weberite-type La3NbO7 (Pnma, no. 62), +1.2% (100) biaxial strain by PBEsol (remark: without LO-TO splitting) → highest zone-center phonon 822 cm-1
Cu1 Ga1 S1 Te1 (R3m, no. 160) by rev-vdW-DF2 (remark: without LO-TO splitting) → highest zone-center phonon 249 cm-1
Cd5 S2 Se4 Sn1 (C2/m, no. 12) by PET-MAD-S 1.6 (machine-learned potential) (remark: without LO-TO splitting) → highest zone-center phonon 229 cm-1
AgF2H (R-3m), at 8 GPa by PBEsol (remark: without LO-TO splitting) → highest zone-center phonon 1855 cm-1
P2 Ru2 Ta1 (P-3m1, no. 164) by SevenNet-l3i5 (machine-learned potential) (remark: without LO-TO splitting) → highest zone-center phonon 448 cm-1
Cs5 K1 P2 (P-6m2, no. 187) by SevenNet-0 (machine-learned potential) (remark: without LO-TO splitting) → highest zone-center phonon 124 cm-1
Ag1 Co9 Sn2 (P-3m1, no. 164) by MACE-MPA-0 (machine-learned potential) (remark: without LO-TO splitting) → highest zone-center phonon 217 cm-1
Hg4 S3 Se1 (Cmmm, no. 65) by SevenNet-0 (machine-learned potential) (remark: without LO-TO splitting) → highest zone-center phonon 193 cm-1
Ta1 Zr5 (P-62m, no. 189) by EAM (force field) (remark: without LO-TO splitting) → highest zone-center phonon 198 cm-1
Ag1 Au2 Bi2 Ni3 (Amm2, no. 38) by PET-OMat-S (machine-learned potential) (remark: without LO-TO splitting) → highest zone-center phonon 198 cm-1
Cu5 U1 (F-43m, no. 216) by r²SCAN (remark: without LO-TO splitting) → highest zone-center phonon 323 cm-1
Co1 Fe4 Ge2 (R-3m, no. 166) by MACE-MPA-0 (machine-learned potential) (remark: without LO-TO splitting) → highest zone-center phonon 240 cm-1
Br3 Cl1 Cs2 Ge1 (Immm, no. 71) by PBEsol (remark: without LO-TO splitting) → highest zone-center phonon 127 cm-1
Bi3O4I (P4/mmm) by MACE-MPA-0 (machine-learned potential) (remark: without LO-TO splitting) → highest zone-center phonon 468 cm-1
Cd3 S2 Sn3 Te4 (Pm, no. 6) by MACE-MPA-0 (machine-learned potential) (remark: without LO-TO splitting) → highest zone-center phonon 214 cm-1
Ba3 O4 Sn1 (Amm2, no. 38) by SevenNet-0 (machine-learned potential) (remark: without LO-TO splitting) → highest zone-center phonon 433 cm-1
Ir1 Pd4 Zn5 (P4/mmm, no. 123) by PET-MAD-S 1.6 (machine-learned potential) (remark: without LO-TO splitting) → highest zone-center phonon 212 cm-1
Na1 O3 Ta1 (Cmcm, no. 63) by PBEsol (remark: without LO-TO splitting) → highest zone-center phonon 941 cm-1
Cs2ScBr5 (P4/mmm) by PBEsol (remark: without LO-TO splitting) → highest zone-center phonon 250 cm-1
Ir1 La1 P1 Si1 (P4/nmm, no. 129) by PBEsol (remark: without LO-TO splitting) → highest zone-center phonon 528 cm-1
C2 F2 O4 Xe1 (C2/m, no. 12), 0.5 GPa by HSE06+D3(BJ) (remark: without LO-TO splitting) → highest zone-center phonon 2419 cm-1
Cu2 Ta1 (Immm, no. 71) by PBEsol (remark: without LO-TO splitting) → highest zone-center phonon 215 cm-1
Br1 I3 Mg4 Te2 (Cm, no. 8) by r2SCAN+D3(BJ)-ATM (remark: without LO-TO splitting) → highest zone-center phonon 294 cm-1
CaAu5Pb2 (Immm) by PBEsol (remark: without LO-TO splitting) → highest zone-center phonon 177 cm-1
CoNiMn2 (P-6m2) by PBEsol (remark: without LO-TO splitting) → highest zone-center phonon 321 cm-1
Co1 Ga2 Ir1 (P4/mmm, no. 123) by MACE-MPA-0 (machine-learned potential) (remark: without LO-TO splitting) → highest zone-center phonon 231 cm-1
Bi1 K1 Sn1 (P6_3mc, no. 186) by PET-MAD-S 1.6 (machine-learned potential) (remark: without LO-TO splitting) → highest zone-center phonon 142 cm-1
Sn3Si7 (Cm) by PET-OMat-S (machine-learned potential) (remark: without LO-TO splitting) → highest zone-center phonon 462 cm-1
Mg3 Pd2 Ru1 Sn3 (P-62m, no. 189) by PBEsol (remark: without LO-TO splitting) → highest zone-center phonon 256 cm-1
Mo1 Ru2 Zn1 (Fm-3m, no. 225) by MACE-MPA-0 (machine-learned potential) (remark: without LO-TO splitting) → highest zone-center phonon 209 cm-1
Mg2Y2O5 (P63/mmc) by MACE-MPA-0 (machine-learned potential) (remark: without LO-TO splitting) → highest zone-center phonon 617 cm-1
Gd1 O12 Ti4 Y3 (Pm, no. 6) by SevenNet-0 (machine-learned potential) (remark: not the ground state; without LO-TO splitting) → highest zone-center phonon 528 cm-1